First-principles data

Within PBEsol, the niobium selenide NbSe2 in P4_2/mnm (2.5 GPa) (remark: without LO-TO splitting) is found to have a top zone-centre optical mode of 291 1/cm.
Within PBEsol, SrMgZn4 intermetallic in P6/mmm is found to have a resistivity ρ at 300 K of 11.4 uOhm cm.
SnPbSeTe in Pmm2 was studied in r2SCAN, where its ΔEf equals -0.44 eV per atom.
the yttrium platinum germanide YPtGe in P6_3mc was studied in HSE06 (remark: doubtful), where its theoretical band-gap energy equals 0.00 eV.
the mercury lead selenide Hg3Pb2Se5 in R3m was studied in optPBE-vdW, where its volume per atom equals 34.8 Å³/atom.
the palladium platinum telluride PdPtTe2 in Pmmm was studied in PET-OMat-S (machine-learned potential), where its lowest ω_opt(Γ) (< 0 if imaginary) equals 75.77 1/cm.
Hf2TiTe6 in C2/m was studied in HSE06, where its theoretical band-gap energy equals 0.00 eV.
Within HSE06, the chromium boride CrB4 in Immm ((001) biaxial strain, ε = +1.6%) is found to have a lowest ω_opt(Γ) (< 0 if imaginary) of 336.9 1/cm.
V2CP MAX phase in P63/mmc was studied in HSE06, where its near-Fermi-level density of states (DOS, window half-width ≈ 0.2 eV) equals 0.285 states/eV per atom.
Within SevenNet-l3i5 (machine-learned potential), Ga3Al2Bi3Sb2 in C2 is found to have a lowest ω_opt(Γ) (< 0 if imaginary) of 46.99 1/cm.
Within r2SCAN, the calcium copper aluminum silicide Ca3CuAl3Si2 in P-62m is found to have a volume per atom of 19.9 Å³/atom.
Ca2N2Cl in C2/c was studied in PBEsol, where its theoretical band-gap energy equals 0.00 eV.
Within HSE06, AgCuAl in I4mm is found to have a volume per atom of 14.6 Å³/atom.
NS in P21/c (at 3 GPa) was studied in rVV10 (remark: doubtful: a label or description may not fit the structure that was computed), where its lowest ω_opt(Γ) (< 0 if imaginary) equals 115.8 1/cm.
the barium bismuth selenide Ba3Bi2Se6 in R-3m was studied in mTASK, where its theoretical lowest direct bandgap equals 1.317 eV.
Within OFR2, the lanthanum tungsten fluoride LaWF6 in Fm-3m is found to have a theoretical band-gap energy of 0.00 eV.